DFT results

With LDA, we obtain for cubic Ba₂IrPtO₆ (Fm3̄m) a calculated bandgap energy of 0.00 eV.

With MACE-MPA-0 (machine-learned potential), we obtain for orthorhombic V₂WO₈ (Cmm2) (biaxial ε∥ = -1%, (001) plane) a V/N of 13.3 A^3/atom.

With EAM (force field), we obtain for tetragonal Co₄AgTi₅ (P4/mmm) (remark: doubtful: it relaxed to a cell whose proportions differ from the given one's by over 8%; without LO-TO splitting) a highest phonon wavenumber at q = 0 (without LO–TO splitting) of 296 cm^-1.

Calculations on tetragonal Y₄Hf₃ (I4/mmm) (biaxial ε∥ = +2%, (001) plane) with HSE06 yield an energy difference ΔE with respect to the unstrained lattice of 6.077 meV atom⁻¹ and an avg. in-plane stress (+ = tension) of 1.386 GPa.

With rVV10, we obtain for WPtS3Se (P3m1) a V/N of 20.0 A^3/atom.

With LDA, we obtain for rhombohedral ZrS₂ (R3̄m) a G_VRH of 20.06 GPa, a Young's modulus (Voigt–Reuss–Hill average) of 51.97 GPa, a second-order elastic constant C11 of 145.3 GPa, a second-order elastic constant C12 of 31.05 GPa and a second-order elastic constant C13 of 14.65 GPa.

Calculations on tetragonal Ga₂AsBi (I4̄2d) with PET-OMAD-S (machine-learned potential) (remark: without LO-TO splitting) yield a highest phonon wavenumber at q = 0 (without LO–TO splitting) of 239 cm^-1.

With PBEsol, we obtain for rhombohedral Ag₆Co (R3̄) a magnetic moment per atom of 0.24 μ_B/atom.

Calculations on orthorhombic VHf₂TaSi₄ (Pmmm) with r2SCAN+rVV10 (remark: doubtful: it includes the strain energy of another functional's geometry) yield a formation energy per atom of -0.32 eV per atom.

Calculations on orthorhombic TaNb₅Mo₆ (Immm) (biaxial ε∥ = -3%, (100) plane) with r²SCAN yield a V/N of 16.2 A^3/atom.

Calculations on monoclinic Ti₂I₅Br (Cm) with rVV10 yield a highest spin magnetic moment among all atomic sites of 0.889 Bohr magnetons.

With r²SCAN, we obtain for tetragonal NiZr₄N₅ (I4/m) a magnetic moment per atom of 0.16 μ_B/atom.

With rMS-RPBEl, we obtain for hexagonal ZrTe (P6̄m2) a DOS within ~0.2 eV of EF of 0.144 states/eV per atom.

Calculations on tetragonal ZrTi₇Au₂Ag₂ (I4mm) with r²SCAN yield a V/N of 17.6 A^3/atom.

With LMBJ, we obtain for Zn2HgS2Te (I-4m2) an electron effective mass m* of 0.20 m_e.

With PBEsol, we obtain for tetragonal Ta₂In₃ (P4/m) (remark: without LO-TO splitting) a highest phonon wavenumber at q = 0 (without LO–TO splitting) of 179 cm^-1.

With PBEsol+SOC, we obtain for tetragonal NdIrSb (I4₁md) (P = 3 GPa) a DOS within ~0.2 eV of EF of 2.160 states/eV per atom, a highest spin magnetic moment among all atomic sites of 2.946 Bohr magnetons and a max. abs. orbital moment on a single atom of 1.869 Bohr magnetons.

Calculations on tetragonal CsTlMnCl₄Br₂ (I4̄m2) with r²SCAN yield a magnetic moment per atom of 0.33 μ_B/atom.

Calculations on In2AgSb (P4/mmm) with HSE06 yield a DOS within ~0.2 eV of EF of 0.340 states/eV per atom and an average Fermi velocity of 10.19 10⁵ m/s.

Calculations on tetragonal NaNbO₃ (P4mm) (+5.4% [001]/[110] shear strain) with LDA (remark: doubtful) yield a reciprocal of the direction-averaged inverse hole effective mass of 1.570 m_e.

With SCAN, we obtain for tetragonal Na₂ScH₅ (P4/mmm) an electron effective mass m* of 0.90 m_e.

With B1WC, we obtain for trigonal TlGaSSe (P3m1) (+2.25% axial strain along [11̄00] at fixed cross-section) (remark: doubtful: the step to a band edge, which was taken from another method's bands, may not hold here) a calculated bandgap energy of 0.82 eV.

Calculations on trigonal Ag₅Al₃ (P3m1) with PBEsol yield a V/N of 16.4 A^3/atom.

Calculations on Y3Pt2AuIn3 (P-62m) with PBEsol yield a min. optical phonon freq. at Γ (imag. as negative) of 74.00 cm^-1.